Calculations on rock-salt MgSe [Fm-3m] (temperature: 300, mass of: Se, mass: 32.0) with Boltzmann equation in r2SCAN, with Se's mass set to 32 yield a r2SCAN Boltzmann-transport lattice thermal conductivity κ_lat at room temperature, averaged over x, y and z, with the mass of one element artificially changed of 10.93 W/(m K), a r2SCAN Boltzmann-transport lattice thermal conductivity κ_l along the best-conducting direction at room temperature after mass substitution on one element of 10.93 W/(m K), a r2SCAN BTE phonon thermal conductivity κ_ph in the direction of poorest heat conduction at room temperature, with one element assigned a different mass of 10.93 W/(m K), a lattice thermal conductivity anisotropy κ_max/κ_min at room temperature with one element's mass changed (BTE, r2SCAN) of 1.00, a r2SCAN BTE isotope-pure κ_ph at room temperature, averaged over directions, with one element assigned a different mass of 11.42 W/(m K) and a r²SCAN BTE mode-averaged phonon linewidth normalized by frequency at room temperature with mass substitution on one element of 1.93 %.

With Boltzmann equation in r2SCAN, with Hg's mass set to 24.3, we obtain for tetragonal Hg2SnSiP4 [No. 82] (temperature: 300, mass of: Hg, mass: 24.3) a r2SCAN Boltzmann-transport lattice thermal conductivity κ_lat at room temperature, averaged over x, y and z, with the mass of one element artificially changed of 7.18 W/(m K), a r2SCAN Boltzmann-transport lattice thermal conductivity κ_l along the best-conducting direction at room temperature after mass substitution on one element of 7.32 W/(m K), a r2SCAN BTE phonon thermal conductivity κ_ph in the direction of poorest heat conduction at room temperature, with one element assigned a different mass of 6.90 W/(m K), a lattice thermal conductivity anisotropy κ_max/κ_min at room temperature with one element's mass changed (BTE, r2SCAN) of 1.06, a r2SCAN BTE isotope-pure κ_ph at room temperature, averaged over directions, with one element assigned a different mass of 7.27 W/(m K) and a r²SCAN BTE mode-averaged phonon linewidth normalized by frequency at room temperature with mass substitution on one element of 2.22 %.

Calculations on orthorhombic Os2Ge3 [No. 60] (temperature: 300, mass of: Os, mass: 101.1) with Boltzmann equation in r2SCAN, with Os's mass set to 101.1 yield a r2SCAN Boltzmann-transport lattice thermal conductivity κ_lat at room temperature, averaged over x, y and z, with the mass of one element artificially changed of 3.84 W/(m K), a r2SCAN Boltzmann-transport lattice thermal conductivity κ_l along the best-conducting direction at room temperature after mass substitution on one element of 4.69 W/(m K), a r2SCAN BTE phonon thermal conductivity κ_ph in the direction of poorest heat conduction at room temperature, with one element assigned a different mass of 3.18 W/(m K), a lattice thermal conductivity anisotropy κ_max/κ_min at room temperature with one element's mass changed (BTE, r2SCAN) of 1.48, a r2SCAN BTE isotope-pure κ_ph at room temperature, averaged over directions, with one element assigned a different mass of 3.93 W/(m K) and a r²SCAN BTE mode-averaged phonon linewidth normalized by frequency at room temperature with mass substitution on one element of 1.28 %.

With Boltzmann equation in r2SCAN, with Mg's mass set to 65.4, we obtain for monoclinic MgC2O4 [No. 14] (temperature: 300, mass of: Mg, mass: 65.4) a r2SCAN Boltzmann-transport lattice thermal conductivity κ_lat at room temperature, averaged over x, y and z, with the mass of one element artificially changed of 5.38 W/(m K), a r2SCAN Boltzmann-transport lattice thermal conductivity κ_l along the best-conducting direction at room temperature after mass substitution on one element of 8.18 W/(m K), a r2SCAN BTE phonon thermal conductivity κ_ph in the direction of poorest heat conduction at room temperature, with one element assigned a different mass of 3.77 W/(m K), a lattice thermal conductivity anisotropy κ_max/κ_min at room temperature with one element's mass changed (BTE, r2SCAN) of 2.17, a r2SCAN BTE isotope-pure κ_ph at room temperature, averaged over directions, with one element assigned a different mass of 5.46 W/(m K) and a r²SCAN BTE mode-averaged phonon linewidth normalized by frequency at room temperature with mass substitution on one element of 2.24 %.

With Boltzmann equation in r2SCAN+rVV10, with Bi's mass set to 121.8, we obtain for tetragonal Ga2BiAs [No. 122] (temperature: 300, mass of: Bi, mass: 121.8) (remark: without scattering by electrons) a r2SCAN Boltzmann-transport lattice thermal conductivity κ_lat at room temperature, averaged over x, y and z, with the mass of one element artificially changed of 14.02 W/(m K), a r2SCAN Boltzmann-transport lattice thermal conductivity κ_l along the best-conducting direction at room temperature after mass substitution on one element of 14.41 W/(m K), a r2SCAN BTE phonon thermal conductivity κ_ph in the direction of poorest heat conduction at room temperature, with one element assigned a different mass of 13.22 W/(m K), a lattice thermal conductivity anisotropy κ_max/κ_min at room temperature with one element's mass changed (BTE, r2SCAN) of 1.09, a r2SCAN BTE isotope-pure κ_ph at room temperature, averaged over directions, with one element assigned a different mass of 14.14 W/(m K) and an a-axis lattice thermal conductivity κ_lat at room temperature with mass substitution on one element (r2SCAN, phonon BTE) of 14.41 W/(m K).

With Boltzmann equation in r2SCAN, with Ca's mass set to 87.6, we obtain for CaTi2O5 [Pmmn] (temperature: 300, mass of: Ca, mass: 87.6) a r2SCAN Boltzmann-transport lattice thermal conductivity κ_lat at room temperature, averaged over x, y and z, with the mass of one element artificially changed of 4.97 W/(m K), a r2SCAN Boltzmann-transport lattice thermal conductivity κ_l along the best-conducting direction at room temperature after mass substitution on one element of 7.12 W/(m K), a r2SCAN BTE phonon thermal conductivity κ_ph in the direction of poorest heat conduction at room temperature, with one element assigned a different mass of 3.79 W/(m K), a lattice thermal conductivity anisotropy κ_max/κ_min at room temperature with one element's mass changed (BTE, r2SCAN) of 1.88, a r2SCAN BTE isotope-pure κ_ph at room temperature, averaged over directions, with one element assigned a different mass of 5.01 W/(m K) and a r²SCAN BTE mode-averaged phonon linewidth normalized by frequency at room temperature with mass substitution on one element of 2.15 %.

With Boltzmann equation in r2SCAN, with Pt's mass set to 72.6, we obtain for rhombohedral NiPtF6 [No. 148] (temperature: 300, mass of: Pt, mass: 72.6) (remark: without scattering by spins) a r2SCAN Boltzmann-transport lattice thermal conductivity κ_lat at room temperature, averaged over x, y and z, with the mass of one element artificially changed of 12.59 W/(m K), a r2SCAN Boltzmann-transport lattice thermal conductivity κ_l along the best-conducting direction at room temperature after mass substitution on one element of 16.64 W/(m K), a r2SCAN BTE phonon thermal conductivity κ_ph in the direction of poorest heat conduction at room temperature, with one element assigned a different mass of 10.56 W/(m K), a lattice thermal conductivity anisotropy κ_max/κ_min at room temperature with one element's mass changed (BTE, r2SCAN) of 1.58, a r2SCAN BTE isotope-pure κ_ph at room temperature, averaged over directions, with one element assigned a different mass of 12.64 W/(m K) and an a-axis lattice thermal conductivity κ_lat at room temperature with mass substitution on one element (r2SCAN, phonon BTE) of 10.56 W/(m K).

With Boltzmann equation in r2SCAN+rVV10, with Zn's mass set to 24.3, we obtain for chalcopyrite ZnSiAs2 (temperature: 300, grain: 20, mass of: Zn, mass: 24.3) a r2SCAN Boltzmann-transport lattice thermal conductivity κ_lat at room temperature, averaged over x, y and z, with the mass of one element artificially changed of 52.73 W/(m K), a r2SCAN Boltzmann-transport lattice thermal conductivity κ_l along the best-conducting direction at room temperature after mass substitution on one element of 53.39 W/(m K), a r2SCAN BTE phonon thermal conductivity κ_ph in the direction of poorest heat conduction at room temperature, with one element assigned a different mass of 51.39 W/(m K), a lattice thermal conductivity anisotropy κ_max/κ_min at room temperature with one element's mass changed (BTE, r2SCAN) of 1.04, a r2SCAN BTE isotope-pure κ_ph at room temperature, averaged over directions, with one element assigned a different mass of 53.33 W/(m K) and a r²SCAN BTE mode-averaged phonon linewidth normalized by frequency at room temperature with mass substitution on one element of 0.40 %.